{"compound": "bare Al(111)", "system": "ordered monolayer of the carboxylic acid C12H24O3 (R-COOH → RCOO* + ½ H2, R = 11-hydroxyundecyl), 3.63 molecules per nm², 1 per cell", "method": "BEEF-vdW on rev-vdW-DF2 geometries", "remark": "not checked against measurements; a thicker slab binds a little more weakly", "reaction energy per molecule (from the uncoated surface and the gas, negative if favourable) [eV]": -2.48}